formula; space group; case; method; remark; result
S2Se2Te2W3; P3m1; -; r2SCAN+rVV10; "has imaginary modes; may be too low, without LO-TO splitting"; max. phonon frequency 412 cm-1
LiYF4; I41/a; -; r2SCAN; -; "Li RMS displacement per axis at 0 K 0.083 Å; Y RMS displacement per axis at 0 K 0.036 Å; F RMS displacement per axis at 0 K 0.062 Å"
CaGe2O7Zr; C2; holes; r2SCAN+SOC; -; "maximum power factor per unit relaxation time (PF/τ) at 300 K 11 ×10¹⁰ W/(m K² s); maximum power factor per unit relaxation time (PF/τ) at 600 K 16 ×10¹⁰ W/(m K² s); maximum power factor per unit relaxation time (PF/τ) at 900 K 17 ×10¹⁰ W/(m K² s)"
CaN4P2; Cc; -; r2SCAN; signs depend on the cell's orientation; "r42 Pockels coefficient -0.62 pm/V; r31 Pockels coefficient 0.62 pm/V; r53 Pockels coefficient -0.32 pm/V; r11 Pockels coefficient 0.31 pm/V"
N4SrZnZr2; Cmcm; at 300 K; r2SCAN; -; "a-axis phonon thermal conductivity κ_ph 4.3 W/(m K); lattice contribution to the b-axis thermal conductivity 2.8 W/(m K); lattice part of the thermal conductivity along c 2.9 W/(m K)"
AgCuO8S2; C2/m; -; r2SCAN; -; volume per atom 12 Å³ per atom
BN2Ti4; Cmcm; -; r2SCAN; -; "relative increase in electrical resistivity with temperature at 300 K 0.46 % per K; electrical resistivity at 77 K 2.6 uOhm cm; resistivity of a 8 nm nanowire along the most favorable of the three axes at 300 K 43 uOhm cm; current-weighted average electron MFP ⟨ℓ⟩ at 300 K 5.7 nm; Drude momentum relaxation time at 300 K 15 fs; κ_el at 300 K from the Wiedemann–Franz relation 19 W/(m K)"
As2BaZn2; P-3m1; -; r2SCAN; -; "Ba RMS displacement per axis at 298 K 0.097 Å; Zn RMS displacement per axis at 298 K 0.108 Å; As RMS displacement per axis at 298 K 0.089 Å"
Cs2LiS4V; Fddd; -; r2SCAN+rVV10; -; "Cs-projected mean phonon frequency 55 cm-1; Li-projected mean phonon frequency 360 cm-1; V-projected mean phonon frequency 319 cm-1; S-projected mean phonon frequency 216 cm-1"
Ba2Lu2O5; Ima2; -; r2SCAN; -; "root-mean-square displacement of oxygen atoms along a at 298 K 0.098 Å; square root of the b-axis mean-square displacement of O at 298 K 0.096 Å; rms thermal displacement of O atoms parallel to c at 298 K 0.112 Å"
O11Si4V2; P-1; -; r2SCAN+U; -; "average self-force constant of V 288 N/m; average self-force constant of Si 767 N/m; average self-force constant of O 360 N/m"
Ag2Se2Sr; P-3m1; -; r2SCAN+rVV10; -; "Ag-projected mean phonon frequency 67 cm-1; Sr-projected mean phonon frequency 116 cm-1; Se-projected mean phonon frequency 133 cm-1"
Al2Cl8V; C2/c; -; r2SCAN+U+rVV10; -; magnetic moment per atom 0.0 μ_B/atom
Ag2O2Sr; I4_1/amd; negative charge carriers (e⁻); HSE06+SOC; -; "maximum power factor per unit relaxation time (PF/τ) at 300 K 6.0 ×10¹⁰ W/(m K² s); maximum power factor per unit relaxation time (PF/τ) at 600 K 15 ×10¹⁰ W/(m K² s); maximum power factor per unit relaxation time (PF/τ) at 900 K 26 ×10¹⁰ W/(m K² s)"
Mo2O12Y5; Pmn2_1; -; r2SCAN+U; -; "phonon free energy at 50 K 64 meV per atom; phonon free energy at 100 K 63 meV per atom; phonon free energy at 200 K 54 meV per atom; phonon free energy at 298 K 38 meV per atom; phonon free energy at 600 K -48 meV per atom; phonon free energy at 1000 K -217 meV per atom"
BaPdSi3; I4mm; -; r2SCAN; -; ħω_max 41 meV